Computed values

## 5-atom Au cluster on the bare, p(2×2)-reconstructed Si(100) surface with buckled dimers, most favorable adsorption geometry found, cluster unreacted with the surface
r²SCAN+rVV10 results
remark: this method missed its lab check
energy per atom relative to the bulk metal: -0.01 eV
binding energy per atom against free atoms (positive if bound): 3.83 eV

## a 3-atom Ta cluster on a free monolayer of MoS2, with one top S in 16 missing, lowest form found, unreacted with the surface
r²SCAN+rVV10 results
remark: this method missed its lab check; rests on an intact structure that is metastable against reacting with the surface; the flat form isn't level
energy per atom relative to the bulk metal: 2.51 eV
binding energy per atom against free atoms (positive if bound): 5.80 eV

## a 6-atom Cu cluster on α-cristobalite SiO2(101) with 2.4 OSiMe3 and 2.4 OH per nm², lowest form found, unreacted with the surface
r²SCAN+rVV10 results
remark: this method missed its lab check; may include a change of the surface itself; an atom lies within the surface
energy per atom relative to the bulk metal: 1.72 eV
binding energy per atom against free atoms (positive if bound): 2.42 eV
energy to split into adsorbed clusters of 4 and 2 atoms: 1.75 eV
energy to split into adsorbed clusters of 3 and 3 atoms: 2.84 eV

## a 4-atom Ru cluster on bare TiN(111), ending in Ti, lowest form found, unreacted with the surface
RPBE results
remark: the same calculation in r2SCAN+rVV10 missed its lab check; a larger cell may hold a lower, longer shape; the slab's magnetism may be an artefact
energy per atom relative to the bulk metal: 0.03 eV
binding energy per atom against free atoms (positive if bound): 5.94 eV
energy to split into adsorbed clusters of 2 and 2 atoms: 0.01 eV

## a 4-atom Fe cluster on bare monoclinic HfO2(-111), lowest form found, unreacted with the surface
rev-vdW-DF2 results
remark: the same calculation in r2SCAN+rVV10 missed its lab check
energy per atom relative to the bulk metal: 1.88 eV
binding energy per atom against free atoms (positive if bound): 3.16 eV
energy to split into adsorbed clusters of 2 and 2 atoms: 2.24 eV

## 4-atom Au cluster on the bare, p(2×2)-reconstructed Ge(100) surface with buckled dimers, most favorable adsorption geometry found, cluster unreacted with the surface
DFT (PBEsol) results
remark: the same calculation in r2SCAN+rVV10 missed its lab check; rests on an intact structure that is metastable against reacting with the surface; the flat form isn't level
energy per atom relative to the bulk metal: 0.41 eV
binding energy per atom against free atoms (positive if bound): 3.33 eV
energy to split into adsorbed clusters of 2 and 2 atoms: 1.01 eV